compound  symmetry  system  functional  remark  result
beta-silicon nitride  -  substitutional Tc on the Si site (TcSi), net spin 1 μB at charge +2 and 2 μB at charge +1  r2SCAN meta-GGA  one charge would lose its carrier to a band; such barriers missed their lab check, and real ones can be far lower  E_b,p (classical, CC diagram, q = +1 before capture) 0.23 eV
4H-silicon carbide  P6_3mc, hexagonal  Cl–As defect pair (ClC–AsSi), on the hexagonal site of Si and the quasi-cubic site of C, net spin 0 μB at charge +2 and 1 μB at charge +1, in a metastable form at charge +1  HSE06 hybrid DFT  such barriers missed their lab check, and real ones can be far lower  E_b,p (classical, CC diagram, q = +1 before capture) 1.91 eV; Marcus barrier for valence-band hole capture by the +1 charge state 1.69 eV
hafnium oxide  Pca2_1, orthorhombic  substitutional In on the Hf site (InHf), net spin 1 μB at charge 0 and 0 μB at charge -1  DD-r2SCAN  the same atoms are lower as another defect; from an extrapolated curve; such barriers missed their lab check, and real ones can be far lower  E_b,p (classical, CC diagram, q = -1 before capture) 0.00 eV; Marcus barrier for valence-band hole capture by the -1 charge state 0.01 eV
monoclinic gallium oxide  -  substitutional Cd on the Ga site (CdGa), on the Ga site with 6 O neighbours at a mean 2.00 Å, net spin 2 μB at charge +1 and 1 μB at charge 0  HISS  the carrier moves to other atoms on the way, and a lower barrier may exist; the host also self-traps holes; such barriers missed their lab check, and real ones can be far lower  E_b,p (classical, CC diagram, q = 0 before capture) 0.01 eV; Marcus barrier for valence-band hole capture by the 0 charge state 0.00 eV